Computed values

Crystal	System	Functional	Remark	Result
F-43m ZnTe with [In_Zn] = 1.1×10²¹ cm⁻³ (6.25% of Zn sites)	ordered doping with neutral centers, lattice parameters constrained to undoped r2SCAN+rVV10 values, excluding spin-orbit coupling	LAK on r2SCAN geometries	not checked against measurements; its carriers are neither clearly free nor bound	theoretical mean energy of the majority-spin in-gap impurity band above the valence band maximum 1.76 eV; theoretical E_bottom(in-gap impurity band, majority spin) − EV 1.44 eV; theoretical energy from the top of the valence band to the top of the majority-spin impurity band within the bandgap 1.84 eV; occupancy of the majority-spin in-gap impurity band 100 %; in-gap IB weight on In (majority spin, ↑) 32 %; contribution of the atoms neighboring In to the majority-spin in-gap impurity band 50 %
InGaZnO4 (R3m) with Mn on 11.1% of the In sites (1.4×10²¹ cm⁻³)	crystal with Ga and Zn in separate layers, periodic array of neutral dopants, at the undoped r2SCAN lattice, no spin-orbit coupling	HSE06 on r2SCAN geometries	not checked against measurements	theoretical mean energy of the majority-spin in-gap impurity band above the valence band maximum 0.71 eV; theoretical E_bottom(in-gap impurity band, majority spin) − EV 0.65 eV; theoretical energy from the top of the valence band to the top of the majority-spin impurity band within the bandgap 0.77 eV; occupancy of the majority-spin in-gap impurity band 100 %; in-gap IB weight on Mn (majority spin, ↑) 39 %; contribution of the atoms neighboring Mn to the majority-spin in-gap impurity band 47 %
Pb-substituted R3m InGaZnO4 (Ga-site fraction 6.25%, dopant density 7.7×10²⁰ cm⁻³)	Ga/Zn layer-ordered crystal, periodic neutral dopants, pristine r2SCAN cell, no SOC	TASK on r2SCAN geometries	not checked against measurements	theoretical mean energy of the majority-spin in-gap impurity band above the valence band maximum 1.50 eV; theoretical E_bottom(in-gap impurity band, majority spin) − EV 1.36 eV; theoretical energy from the top of the valence band to the top of the majority-spin impurity band within the bandgap 1.53 eV; occupancy of the majority-spin in-gap impurity band 100 %; in-gap IB weight on Pb (majority spin, ↑) 35 %; contribution of the atoms neighboring Pb to the majority-spin in-gap impurity band 49 %
SiGe (F-43m) with Mn on 6.25% of the Ge sites (1.5×10²¹ cm⁻³)	ordered alloy, periodic array of neutral dopants, at the undoped r2SCAN lattice, no spin-orbit coupling	r²SCAN	not checked against measurements; its carriers are neither clearly free nor bound; the valence band edge is ill-defined	theoretical mean energy of the majority-spin in-gap impurity band above the valence band maximum 0.27 eV; theoretical E_bottom(in-gap impurity band, majority spin) − EV -0.06 eV; theoretical energy from the top of the valence band to the top of the majority-spin impurity band within the bandgap 0.81 eV; occupancy of the majority-spin in-gap impurity band 10 %; in-gap IB weight on Mn (majority spin, ↑) 26 %; contribution of the atoms neighboring Mn to the majority-spin in-gap impurity band 25 %
2H-WS2 (P63/mmc) substitutionally doped with iodine to 3.7×10²⁰ cm⁻³ (1% of the sulfur sites)	layered bulk, periodic dopants (q = 0), undoped r2SCAN+rVV10 cell, w/o SOC	LAK on r2SCAN+rVV10 geometries	not checked against measurements; its carriers are neither clearly free nor bound	theoretical mean energy of the majority-spin in-gap impurity band above the valence band maximum 1.15 eV; theoretical E_bottom(in-gap impurity band, majority spin) − EV 1.05 eV; theoretical energy from the top of the valence band to the top of the majority-spin impurity band within the bandgap 1.19 eV; occupancy of the majority-spin in-gap impurity band 43 %; in-gap IB weight on I (majority spin, ↑) 10 %; contribution of the atoms neighboring I to the majority-spin in-gap impurity band 43 %
ZnS in the cubic F-43m structure with 6.25% of the Zn atoms replaced by In (1.6×10²¹ cm⁻³)	periodic dopants in the neutral charge state, lattice vectors of the r2SCAN-relaxed undoped host, spin-orbit effects omitted	TASK on r2SCAN geometries	not checked against measurements	theoretical mean energy of the majority-spin in-gap impurity band above the valence band maximum 2.80 eV; theoretical E_bottom(in-gap impurity band, majority spin) − EV 2.61 eV; theoretical energy from the top of the valence band to the top of the majority-spin impurity band within the bandgap 2.84 eV; occupancy of the majority-spin in-gap impurity band 100 %; in-gap IB weight on In (majority spin, ↑) 37 %; contribution of the atoms neighboring In to the majority-spin in-gap impurity band 53 %